formula, symmetry, theory, "⟨d_NN⟩ (Hf site, 8-fold coordination) [Å]"
Hf2IClBr4, Pm, r²SCAN+D3(BJ), 2.784